Computed values

ZnSrNF (P4/nmm, No. 129) / PBE / CBM effective mass: 0.30 m_0